Simulation summary

molybdenum nitride trichloride in No. 2, 2D sheet, 1 layer by vdW-DF2 → electron affinity 6.20 eV
ilmenite-type zinc metagermanate(10-11), 8.2 Å film by DFT-LDA → ionization energy 7.19 eV